Calculated properties

Within DFT-r2SCAN, fcc Ir symmetric tilt Σ5 (310)/[001] GB with Ge solute (best interstitial site found, one segregated atom per 0.94 nm² of boundary plane) (remark: this method missed its lab check) is found to have a solute segregation energy, referenced to a substitutional site in bulk Ir (negative values favour segregation) of -0.50 eV.